First-principles data

Calculations on the (100) surface of AgGaS$_{2}$ (silver gallium sulfide) (#31) (7.8 Å thick layer) with SevenNet-0 (machine-learned potential) yield a surface energy of 0.15 J/m2.
Calculations on CsLuTe$_{2}$ (#194) with GGA-PBEsol yield a harmonic mean of the directional hole effective masses of 0.360 m₀, a Voigt–Reuss–Hill shear modulus of 18.07 GPa, a Young's modulus (Voigt–Reuss–Hill average) of 45.24 GPa, a second-order elastic constant C$_{11}$ of 50.13 GPa and a second-order elastic constant C$_{12}$ of 18.67 GPa.